{"compound": "strontium ruthenium iron germanide SrRuFeGe₂", "space_group": "I4̄m2, tetragonal", "system": "substitutional Ga impurity at the Ge site (Ga_Ge), 10% Ga doping", "method": "PBEsol+DMFT", "largest lasting moment of a d shell in the paramagnet [μB]": 1.653, "largest instantaneous moment of a d shell [μB]": 2.231}
{"compound": "magnesium mercury telluride Mg₂Hg₃Te₅", "space_group": "F222, orthorhombic", "method": "hybrid DFT (HSE06)", "density [g/cm³]": 6.168, "mean distance to the nearest neighbour [Å]": 2.815, "mean distance from Hg to its 4 nearest neighbours [Å]": 2.842}
{"compound": "beta1-Cu₃Al", "space_group": "Fm3̄m, cubic", "system": "substitutional Ru impurity at the Al site (Ru_Al), 1 out of 8", "method": "r2SCAN+SOC", "density of states within about 0.4 eV of the Fermi level [states/eV per atom]": 0.334}
{"compound": "strontium copper tantalum sulfide SrCuTaS₄", "space_group": "P2₁/m, monoclinic", "system": "substitutional Mg impurity at the Cu site (Mg_Cu), 1 out of 4", "method": "BLYP", "net spin moment of the cell [μB]": 1, "largest spin moment on one atom [μB]": 0.527}
{"compound": "plutonium osmium boride PuOsB₄", "space_group": "Cmmm, orthorhombic", "system": "(010) face, t_film = 14.1 Å", "method": "DFT (PBEsol)", "remark": "not the ground state", "surface energy [J/m2]": 3.0}
{"compound": "Pt₄Ag₂Se₇S", "space_group": "C2, monoclinic", "system": "two widely spaced dopants", "method": "DFT (r2SCAN)", "density of states within about 0.4 eV of the Fermi level [states/eV per atom]": 0.467, "interaction energy of the pair (negative for attraction) [eV]": 0.042}
{"compound": "potassium iron oxide K₃FeO₂", "space_group": "P4₁2₁2, tetragonal", "method": "DFT (r2SCAN)", "calculated widest gap near the Fermi level [eV]": 1.390, "calculated gap between filled and empty levels [eV]": 1.390}
{"compound": "Sc3Ag3Te2Se4", "space_group": "C2/m", "method": "hybrid DFT (HSE06)", "remark": "doubtful: it includes the strain energy of another functional's geometry", "energy of mixing from ScAgTe2 and ScAgSe2 in the P-3m1 structure [meV/atom]": 6.285}
{"compound": "RuNiCu2Al4", "space_group": "Amm2", "system": "Cd substituting for Al (site 1 of 2), 1 in 16", "method": "AM05", "remark": "doubtful: it includes the strain energy of another functional's geometry", "substitution energy [eV]": 1.4}
{"compound": "hafnium zirconium carbide Hf₂Zr₅C₇", "space_group": "R3̄m, rhombohedral", "system": "neutral vacant Zr site (Va_Zr) (site 1 of 3), 42-site supercell", "method": "hybrid DFT (HSE06)", "density of states within about 0.4 eV of the Fermi level [states/eV per atom]": 0.221}
{"compound": "Hf-Pt compound HfPt₂", "space_group": "I4/mmm, tetragonal", "method": "optB88-vdW", "calculated band gap [eV]": 0.0}
{"compound": "Sc4Ge3", "space_group": "I-43d", "system": "Sn substituting for Ge, 16.7% Sn", "method": "DFT (PBEsol)", "density of states within about 0.4 eV of the Fermi level [states/eV per atom]": 0.534}
{"compound": "Ca-Au-Bi compound CaAuBi", "space_group": "R3̄m, rhombohedral", "system": "neutral Au antisite on the Bi site (Au_Bi), 24-site supercell", "method": "vdW-DF3-opt1", "density of states within about 0.4 eV of the Fermi level [states/eV per atom]": 0.219}
{"compound": "Ca-Au-Zn compound CaAu₆Zn₆", "space_group": "C2/m, monoclinic", "system": "neutral vacant Zn site (Va_Zn) (site 2 of 2), 26-atom supercell, referenced to the pure elements", "method": "DFT (LDA)", "remark": "doubtful: it includes the strain energy of another functional's geometry", "formation energy [eV]": 1.9}
{"compound": "calcium magnesium fluoride CaMgF₄", "space_group": "P4/mmm, tetragonal", "method": "hybrid DFT (HSE06)", "electron effective mass [m_e]": 0.54}
{"compound": "magnesium mercury lead phosphide MgHgPb₂P₄", "space_group": "I4̄, tetragonal", "method": "DFT (PBEsol)", "shear modulus (Hill average) [GPa]": 23.19, "Young's modulus (Hill average) [GPa]": 61.06, "elastic constant C11 [GPa]": 73.81, "elastic constant C12 [GPa]": 47.02, "elastic constant C13 [GPa]": 45.42, "elastic constant C33 [GPa]": 75.61}
{"compound": "Ba-Pt-Ga compound BaPt₂Ga₂", "space_group": "I4/mmm, tetragonal", "method": "rev-vdW-DF2", "density of states within about 0.4 eV of the Fermi level [states/eV per atom]": 0.545}
{"compound": "cesium potassium actinium chloride CsKAc₂Cl₈", "space_group": "Imma, orthorhombic", "method": "DFT (PBEsol)", "volume [Å³/atom]": 32}
{"compound": "tin germanide SnGe₃", "space_group": "Pmm2, orthorhombic", "method": "r2SCAN+D3(BJ)-ATM", "formation energy [eV/atom]": 0.1}
{"compound": "Ga₂S₂Te (010) surface", "space_group": "Cc, monoclinic", "system": "t_film = 10.4 Å", "method": "HSEsol", "electron affinity [eV]": 4.4}
{"compound": "titanium selenide TiSe", "system": "(112̄0)-oriented film, thickness ~8 Å, Te replacing the outermost Se atoms", "method": "HISS", "calculated band gap [eV]": 0.0}
{"compound": "aluminum hafnium zirconium carbide Al₄HfZr₂C₆", "space_group": "R3m, rhombohedral", "method": "DFT (r2SCAN)", "lattice constant a [Å]": 3.330, "lattice constant c [Å]": 49.09}
{"compound": "ruthenium iridium silicide Ru₂IrSi₃", "space_group": "P4/mmm, tetragonal", "method": "DFT (r2SCAN)", "volume [Å³/atom]": 13}
{"compound": "laitakarite (Bi₄Se₃)", "system": "substitutional Cr impurity at the Bi site (Cr_Bi) (6-fold site), 1 out of 16", "method": "SCAN0", "remark": "doubtful: the k-mesh, or the interpolation on it, may be too coarse", "net spin moment of the cell [μB]": 3.007}